Simulation summary

- Al$_5$P$_2$AsSb$_2$ (Imm2), pressure: 1.5 GPa: DFT-PBEsol theoretical direct band gap 0.774 eV
- Zn$_5$Mg$_2$Se$_2$Te$_5$ (R3m): DFT-HSE06 theoretical direct band gap 1.527 eV
- Au$_6$CsFrSe$_4$ (C2/m), under biaxial strain of +2.4% in the (010) plane: TM theoretical direct band gap 2.013 eV
- NbBiCa$_2$O$_6$ (C2/m), under uniaxial strain of -1% in the [010] direction: GLLB-SC theoretical direct band gap 3.768 eV